Task: estimate the r2SCAN0 result for Mg2SnHfO6 in R3.
Answer: computed smallest direct gap 6.365 eV

Task: estimate the PBEsol result for Sn6S5Se in Amm2 (remark: doubtful: the gap is so narrow that the bands may be crossed or inverted).
Answer: computed smallest direct gap 0.098 eV

Task: estimate the GW (G₀W₀@PBE) result for β-NaS in P6₃/mmc (at p = 2 GPa).
Answer: computed smallest direct gap 2.933 eV

Q: What does B3PW91 give for CuLiBr₂ in P4̄m2 ((001)-plane biaxial strain: +1.5%, cell clamped out of plane)?
A: The computed smallest direct gap is 2.956 eV.

Task: estimate the HSE06 result for rutile TiO₂ in P4₂/mnm ([100] axis strained uniaxially by +1%).
Answer: computed smallest direct gap 3.397 eV
As measured, unstrained TiO2 (rutile, P42/mnm) has a smallest direct gap of 3.2 eV.

Task: estimate the HSE06@PBE result for Cd₆SSe₂Te₃ in Cm (ε_biax = -0.75% in the (001) plane).
Answer: computed smallest direct gap 0.944 eV

Task: estimate the HSE06@PBE result for Al₂GaAs₃ in I4̄m2 ([001] axis strained by +2%, remaining dimensions unchanged).
Answer: computed smallest direct gap 1.913 eV

Task: estimate the HSE06@PBE result for Ge2As2Te5 in P-3m1 (-2.4% biaxial strain in the (0001) plane).
Answer: computed smallest direct gap 0.563 eV